Simulation summary

compound  space group  case  theory  remark  theoretical E<sub>g</sub> [eV]
C11b AlCr<sub>2</sub>  -  -2% uniaxial strain along [100]  GGA-PBEsol  -  0.00
ZnBeTe<sub>2</sub>  Pmn2<sub>1</sub>, orthorhombic  +1.2% uniaxial strain along [001]  r2SCAN0  -  3.59
Sn<sub>3</sub>Ti<sub>2</sub>S<sub>4</sub>Se<sub>6</sub>  P3m1, trigonal  -  PBEsol0  -  0.98
BiInO<sub>2</sub>  P6<sub>3</sub>/mmc, hexagonal  -2.4% biaxial strain in the (11-20) plane  HSE06  -  0.00
Mo<sub>2</sub>RuNb  P4/mmm, tetragonal  -  HSE06  -  0.00
ordered Sn<sub>0.75</sub>Ge<sub>0.25</sub>Se  Pm, monoclinic  -0.75% uniaxial strain along [010]  SCAN+rVV10  -  0.68
ordered In<sub>0.6</sub>Ga<sub>0.4</sub>As  R3m, rhombohedral  +3% biaxial strain in the (0001) plane, other dimensions held  N12  doubtful: the gap is so narrow that the bands may be crossed or inverted  0.06
Ca<sub>2</sub>ClFAt<sub>2</sub>  P-4m2, tetragonal  -  HSE06+D3  -  4.08
ordered Ga<sub>0.4</sub>Al<sub>0.6</sub>P  R3m, rhombohedral  at 4 GPa  r²SCAN  -  1.70
Zn<sub>2</sub>KRbF<sub>6</sub>  Fm-3m, cubic  -  WC  -  3.68
GaY<sub>3</sub>Se<sub>2</sub>  C2/m, monoclinic  -  HSE06  -  0.00
Sc<sub>2</sub>SeO  R-3m, rhombohedral  -  HISS  doubtful  0.27
Mg<sub>2</sub>As<sub>2</sub>O<sub>7</sub>  C2/m, monoclinic  at 15 GPa  mBEEF  -  4.74
IrCoHf<sub>2</sub>Zr<sub>2</sub>Si<sub>4</sub>  C222, orthorhombic  on the lattice of Zr2Ta2CoIrSi4  HSE06  -  0.00
Bi<sub>2</sub>ZnF<sub>8</sub>  C2/m, monoclinic  -  B1WC  -  6.04
Bi<sub>2</sub>Sb<sub>2</sub>S<sub>2</sub>Te<sub>3</sub>Se  Cm, monoclinic  -  HSE06+D3(BJ)  -  0.37